Simulation summary

| Crystal | Space group | Case | Method | Result |
|---|---|---|---|---|
| Bi5SbS9 | - | sheet, +3% biaxial strain in its plane | DFT-PBE | mean NN distance 2.758 Å; distance between the outermost atomic planes 6.397 Å; shortest Sb nearest-neighbour distance 2.578 Å; distance from Sb to its farthest first-shell neighbor 2.578 Å |
| monoclinic magnesium cadmium lead oxide MgCdPb2O4 | #6 | +5.4% shear strain between [001] and [010] | DFT-PBE | mean NN distance 2.104 Å; shortest O nearest-neighbour distance 1.942 Å; distance from O to its farthest first-shell neighbor 2.380 Å |
| monoclinic zirconium aluminum carbide ZrAl5C6 | #12 | +1.5% shear strain between [010] and [001] | DFT-r2SCAN | mean NN distance 2.122 Å; shortest C nearest-neighbour distance 2.085 Å; distance from C to its farthest first-shell neighbor 2.247 Å |
| CrPCl | - | sheet, +3% uniaxial strain in its plane, at right angles to a shortest lattice vector, other dimensions held | DFT-PBEsol | mean NN distance 2.341 Å; distance between the outermost atomic planes 2.526 Å; shortest P nearest-neighbour distance 2.251 Å; distance from P to its farthest first-shell neighbor 2.264 Å |
| rhombohedral ordered In1.5Ga0.5O3 | #146 | +3% biaxial strain in the (0001) plane, other dimensions held | DFT-PBE | mean NN distance 2.125 Å; shortest In nearest-neighbour distance 2.179 Å; distance from In to its farthest first-shell neighbor 2.365 Å |
| trigonal BiSbTe2 | #156 | +2.4% uniaxial strain along [1-100], other dimensions held | PBE+D3(BJ) | mean NN distance 3.060 Å; shortest Bi nearest-neighbour distance 3.001 Å; distance from Bi to its farthest first-shell neighbor 3.286 Å |
| orthorhombic Fe2Co3Pt intermetallic | #65 | -3% biaxial strain in the (001) plane, other dimensions held | DFT-PBE | mean NN distance 2.403 Å; shortest Co nearest-neighbour distance 2.380 Å; distance from Co to its farthest first-shell neighbor 2.941 Å |
| cubic platinum lithium silicide PtLiSi | #216 | +3% biaxial strain in the (001) plane, other dimensions held | DFT-PBEsol | mean NN distance 2.505 Å; shortest Si nearest-neighbour distance 2.505 Å; distance from Si to its farthest first-shell neighbor 2.505 Å |
| monoclinic ordered Ga2Se1.5Te1.5 | #10 | on the lattice of Al4Se3Te3 | PBE+D3(BJ) | mean NN distance 2.618 Å; ⟨d⟩ from the Ga site to its 6 NNs 2.735 Å |
| tungsten selenide WSe2 | - | nanosheet, +2% biaxial strain in its plane | DFT-PBE | mean NN distance 2.563 Å; distance between the outermost atomic planes 3.313 Å; shortest Se nearest-neighbour distance 2.563 Å; distance from Se to its farthest first-shell neighbor 2.563 Å |
| monoclinic niobium tungsten carbide Nb3W3C5 | #8 | +1.6% biaxial strain in the (001) plane, other dimensions held | DFT-r2SCAN | mean NN distance 2.114 Å; shortest Nb nearest-neighbour distance 2.080 Å; distance from Nb to its farthest first-shell neighbor 2.311 Å |
| trigonal PbSbAsO6 | #149 | +2% biaxial strain in the (0001) plane, other dimensions held | DFT-PBE | mean NN distance 1.999 Å; shortest Pb nearest-neighbour distance 2.632 Å; distance from Pb to its farthest first-shell neighbor 2.632 Å |